Q: What does LC-ωPBE-D3(BJ)/SMD//B3LYP-D4 with no outer waters give for the aqueous conversion of [MoO2(H3SiO4)(OH)(H2O)2] (distorted octahedral, singlet, ligand bound by 1 O, protonated at O ×3) to [MoO2(H3SiO4)(OH)(H2O)] (trigonal bipyramidal, singlet, ligand bound by 1 O, protonated at O ×3) (balanced by liquid water; ligand, in any protonation state: silicate) (remark: not checked against measurements)?
A: The ΔG°(25 °C) is -7.5 kJ/mol.

Task: estimate the PBE0-D3(BJ)/SMD//B3LYP-D4 with no outer waters result for the aqueous conversion of [ZnF(OH)(H2O)3] (trigonal bipyramidal, singlet) to [ZnF(OH)(H2O)4] (octahedral, singlet) (stoichiometry completed with H₂O(l)) (remark: not checked against measurements).
Answer: ΔG°(25 °C) 16.4 kJ/mol

Q: What does ωB97M-V/SMD//B3LYP-D4 with 12 explicit outer waters and a learned potential's vibrations give for the aqueous conversion of [Ni(C3H3O4)(H2O)4]⁺ (octahedral, triplet, ligand bound by 2 carboxyl O, protonated at carboxyl O) to [Ni(C3H3O4)(H2O)5]⁺ (octahedral, triplet, ligand bound by 1 carboxyl O, protonated at carboxyl O) (balanced by liquid water; ligand, in any protonation state: malonate) (remark: not checked against measurements; unsure by about 10 kJ/mol)?
A: The ΔG°(25 °C) is 9.0 kJ/mol.

Q: What does PBE0-D3(BJ)/SMD//B3LYP-D4 with no outer waters give for the aqueous conversion of [Ag(NH3)(H2O)3]⁺ (roughly tetrahedral, singlet) to [Ag(NH3)(H2O)2]⁺ (T-shaped, singlet) (stoichiometry completed with H₂O(l)) (remark: not checked against measurements)?
A: The ΔG°(25 °C) is -10.6 kJ/mol.

Q: What does PBE0-D3(BJ)/SMD//B3LYP-D4 with no outer waters give for the aqueous conversion of [Bi(C2H3O2)(H2O)6]²⁺ (dodecahedral, singlet, ligand bound by 2 carboxyl O) to [Bi(C2H3O2)(H2O)5]²⁺ (capped trigonal prismatic, singlet, ligand bound by 2 carboxyl O) (balanced by liquid water; ligand, in any protonation state: acetate) (remark: not checked against measurements)?
A: The ΔG°(25 °C) is 1.8 kJ/mol.

Task: estimate the r2SCAN-D4/SMD//B3LYP-D4 with no outer waters result for the aqueous conversion of [Au(C2O4)(H2O)2]⁺ (square planar, singlet, ligand bound by 2 carboxyl O) to [Au(C2HO4)(OH)(H2O)2]⁺ (square planar, singlet, ligand bound by 1 carboxyl O, protonated at carboxyl O) (balanced by liquid water; ligand, in any protonation state: oxalate) (remark: not checked against measurements).
Answer: ΔG°(25 °C) 19.8 kJ/mol

Q: What does ωB97M-V/SMD//B3LYP-D4 with no outer waters give for the aqueous conversion of [Co(C2H7NO)(H2O)4]²⁺ (octahedral, quartet, ligand bound by 1 alcohol OH and 1 amine N, protonated at coordinated alcohol O) to [Co(C2H7NO)(H2O)3]²⁺ (trigonal bipyramidal, quartet, ligand bound by 1 alcohol OH and 1 amine N, protonated at coordinated alcohol O) (balanced by liquid water; ligand, in any protonation state: ethanolamine) (remark: not checked against measurements)?
A: The ΔG°(25 °C) is 21.9 kJ/mol.

Q: What does ωB97M-V/SMD//B3LYP-D4 with no outer waters give for the aqueous conversion of [Ba(C3H2O4)(H2O)6] (distorted dodecahedral, singlet, ligand bound by 2 carboxyl O) to [Ba(C3H2O4)(H2O)6] (capped square antiprismatic, singlet, ligand bound by 3 carboxyl O) (ligand, in any protonation state: malonate) (remark: not checked against measurements)?
A: The ΔG°(25 °C) is 8.0 kJ/mol.